{"formula": "wurtzite BeSe(11-20) slab", "case": "11.0 Å film", "xc": "DFT-LDA", "electron affinity [eV]": 3.25}
{"formula": "NaCl (sodium chloride)", "case": "(110) slab, 4.0 Å film", "experiment": "NaCl (Fm-3m): electron affinity = 0.5 eV", "xc": "DFT (PBE)", "electron affinity [eV]": 2.06}
{"formula": "vacancy-ordered double perovskite Cs2SnBr6(111) slab", "case": "18.7 Å film", "xc": "PBE+D3", "electron affinity [eV]": 4.67}
{"formula": "PtSeTe", "case": "sheet", "xc": "DFT (PBE)", "remark": "doubtful", "electron affinity [eV]": 4.59}
{"formula": "Al2Si2O7", "case": "(001) film, about 9 Å thick (on the ordered crystal's own axes), with Ga for the outermost Al", "xc": "DFT-LDA", "electron affinity [eV]": 3.10}
{"formula": "beta-Si3N4(0001) slab", "case": "7.3 Å film", "experiment": "Si3N4 (amorphous): electron affinity = 2 eV", "xc": "PBE+D3", "electron affinity [eV]": 3.90}
{"formula": "B2AsSb(11-20) slab", "sg": "R3m", "case": "3.5 Å film", "xc": "DFT-LDA", "electron affinity [eV]": 4.22}
{"formula": "InBr3", "sg": "C2/m", "case": "sheet, 2 layers", "xc": "DFT (PBE)", "electron affinity [eV]": 4.41}